Calculated properties

reaction Rh(hfac)(CO)2(g) + 3/8 Al(CH3)3(g) → Rh(s) + 3/8 Al(hfac)(CH3)2(g) + 1/2 Hhfac(g) + 3/8 CH2CF2(g) + 9/4 CO(g), Hhfac: hexafluoroacetylacetone (enol), hfac: hexafluoroacetylacetonate / ωB97M(2) with measured sublimation enthalpies (remark: the same calculation in ωB97M-V missed its lab check) / enthalpy change of the reaction at 298 K: 0.44 eV
reaction Ni(tmeda)Cl2(g) + 1/2 N2H4(g) → Ni(s) + tmeda(g) + 1/2 N2(g) + 2 HCl(g), tmeda: tetramethylethylenediamine / ωB97M-V with measured sublimation enthalpies (remark: this method missed its lab check) / enthalpy change of the reaction at 298 K: 0.77 eV
reaction Ir(hfac)(CO)2(g) + 15/4 O2(g) → Ir(s) + 3 CF2O(g) + 4 CO2(g) + 1/2 H2O(g), hfac: hexafluoroacetylacetonate / CCSD(T) with measured sublimation enthalpies / enthalpy change of the reaction at 298 K: -16.57 eV
the reaction 1/2 [Cu(Me-amd)]2(g) + Al(CH3)3(g) → Cu(s) + Al(Me-amd)(CH3)2(g) + CH3(g), Me-amd: N,N'-dimethylacetamidinate / ωB97M(2) with measured sublimation enthalpies (remark: the same calculation in ωB97M-V missed its lab check) / enthalpy change of the reaction at 298 K: 0.07 eV
reaction MoCp2Cl2(g) + 5/7 (CH3)3CNH2(g) → Mo(s) + 16/7 CpH(g) + 5/7 CH3CN(g) + 2 HCl(g) / ωB97M(2) with measured sublimation enthalpies (remark: the same calculation in ωB97M-V missed its lab check) / enthalpy change of the reaction at 298 K: 3.15 eV
reaction of W(C6H6)2 gas with 12 HCOOH gas to form solid tungsten, 24 CO(g) and 18 H2(g) / ωB97M-V with measured sublimation enthalpies (remark: this method missed its lab check) / enthalpy change of the reaction at 298 K: 16.22 eV
reaction 5 MoCl4(g) + 29/3 SiH3CH3(g) → Mo5Si3(s) + 20/3 SiHCl3(g) + 67/6 H2(g) + 29/3 CH3(g) / ωB97M(2) with measured sublimation enthalpies and rev-vdW-DF2's formation energy of the solid (remark: the same calculation in ωB97M-V missed its lab check) / enthalpy change of the reaction at 298 K: -0.58 eV
the reaction Ru(Me-amd)2(CO)2(g) + 1/2 CH3OH(g) → Ru(s) + 4 HCN(g) + 5/2 CO(g) + 4 CH4(g), Me-amd: N,N'-dimethylacetamidinate / CCSD(T) with measured sublimation enthalpies / enthalpy change of the reaction at 298 K: 3.19 eV